Computed values

| Formula | Symmetry | System | Method | Energy relative to the unstrained cell [meV/atom] | Mean in-plane stress, positive in tension [GPa] |
|---|---|---|---|---|---|
| Ga₈Se₅S₃ | P3m1, #156 | +0.5% biaxial strain parallel to (0001) | r²SCAN+D3(BJ) | 0.489 | 0.659 |